DFT results

compound & case & functional & remark & result \\
\hline
the reaction SiHN(CH3)2* → N(CH3)2* + SiH* on Mo(110) & - & rev-vdW-DF2 & - & N-Si distance in the transition state (breaking bond) 2.48 Å; magnitude of the transition state's imaginary frequency (rigid slab) 106 cm-1; net Bader charge on the adsorbate in the transition state -0.54 e; zero-point correction to the forward barrier -0.04 eV \\
beta-silicon nitride & arsenic-on-nitrogen substitution (AsN), on the N site with 3 Si neighbours at a mean 1.74 Å, net spin 0 μB at charge 0 and 1 μB at charge -1 & HSE06 + one-dimensional multiphonon theory & one charge is never the lowest (negative U); from an extrapolated curve; such values missed their lab check badly, and real capture can be far faster & direct multiphonon capture cross-section at 300 K (electron capture at charge 0) 6e-17 cm²; direct multiphonon capture cross-section at 150 K (electron capture at charge 0) 7e-18 cm²; direct multiphonon capture cross-section at 450 K (electron capture at charge 0) 2.2e-16 cm²; direct multiphonon capture coefficient at 300 K (electron capture at charge 0) 8.4e-10 cm³/s; activation energy of the capture cross-section near 300 K (electron capture at charge 0) 0.09 eV \\